First-principles data

Crystal	Symmetry	System	Method	Remark	Result
YRh3B2	P6/mmm, No. 191	r2SCAN-relaxed structure	LAK + Boltzmann transport with a constant relaxation time	the same calculation in r2SCAN missed its lab check on Hall coefficients for a constant mean free path; a component's sign depends on the scattering that is assumed; so anisotropic that a polycrystal's value can lie far from the mean	ordinary Hall coefficient for B ∥ a and ωcτ ≪ 1 at 295 K (RH < 0 for electrons) 1.68 ×10⁻¹⁰ m³/C; initial slope dρ_H/dB of the ordinary Hall resistivity at 295 K for B ∥ c (negative if electron-like) -1.66 ×10⁻¹⁰ m³/C; 295 K ordinary Hall coeff. (low field, avg. over directions, − for electrons, + for holes) 0.569 ×10⁻¹⁰ m³/C
clean NiAl(110) slab	-	Cl atom (bonded to In) of intact adsorbed InCl3, surface concentration Γ = 1.08 nm⁻²	RPBE ΔSCF on r2SCAN+rVV10 geometries	not checked against measurements; a charge-transfer final state, so the main line may lie higher	Cl 2p3/2 binding energy shift relative to Cl bonded to In in gas-phase InCl3 (work function of the adsorbate-free surface added) -3.11 eV
loss of one O atom from adsorbed COOH to the Mo(321) surface, leaving COH* and O*	-	-	r2SCAN+rVV10//rev-vdW-DF2	not checked against measurements	reaction energy E_rxn, non-interacting separate adsorbates -1.34 eV
gas-phase reaction In(iPr-fmd)3 + NH3 → In(NH2)(iPr-fmd)2 + HiPr-fmd	-	iPr-fmd: N,N'-diisopropylformamidinato	r2SCAN-D4//PBE0-D3(BJ)	not checked against measurements; the saddle lies below the separated products; the barrier from the reactants' complex may be much higher	enthalpy of activation at 298 K (one step, relative to separated reactants) -12.3 kJ/mol
reaction Co(iPr-amd)2* → Co(CH3CH(CH3)NC(CH2)NCH(CH3)CH3)(iPr-amd)* + H* on Si-terminated CoSi2(111)	-	iPr-amd: N,N'-diisopropylacetamidinate	harmonic transition-state theory on rev-vdW-DF2	this method missed its lab check on barriers	log10(k1/s⁻¹), forward step, T = 200 °C 5.8; log10(k1/s⁻¹), forward step, T = 300 °C 7.0; log10(k1/s⁻¹), forward step, T = 400 °C 7.8; base-10 logarithm of the per-site reverse rate constant in s⁻¹ at 300 °C and unit coverages -0.1; log10 of the reactive uptake coefficient per gas-surface collision at T = 300 °C 0.0
diamond cubic Si	Fd-3m	vacancy of Si, charge -1, spin 1/2, about C2v symmetry, nucleus: Si with 4 Si at 2.36 to 2.40 Å, 2.4 Å from the atom with the most spin, mean of 2 alike	DFT-HSE06	not the lowest state that a search found; the ground state is unsure	net spin within the atom's Voronoi cell 0.056 electrons; Ns↑ − Ns↓ in the atom's PAW sphere 0.004 electrons; p-orbital spin population in the atom's PAW sphere 0.015 electrons; atomic d spin population ρd (PAW sphere) 0.003 electrons
the aqueous reaction H3PO4 + B(OH)2(OB(OH)2) → P(O)(OH)2(OB(OH)2) + B(OH)3	-	undissociated molecules at 1 mol/L in pure water, no explicit solvent	r2SCAN-D4/SMD//B3LYP-D4	checked against only a few measurements	ΔG_rxn at 25 °C -0.6 kJ/mol
Pca2₁ Hf0.5Zr0.5O2 with 6.25% Ga on cation sites, compensated by vacancies on 1.56% of O sites	-	-1% biaxially strained (001) film, disorder represented by a single Hf15Zr15Ga2O63 SQS, concerted polarization flip along the tetragonal pathway	HSE06 on r2SCAN+rVV10 geometries	-	calculated bandgap energy (at the transition state) 5.21 eV